Calculated properties

CoNi₅ (No. 65) by r2SCAN meta-GGA → magnetic moment per atom 0.9 μB/atom
V₂S₃Se (No. 156) by vdW-DF2 → density of states N(E) averaged over approximately E_F ± 0.2 eV 0.468 states/eV per atom, electron spin polarization in an energy window around E_F -70.78 %, largest on-site spin moment 0.916 μ_B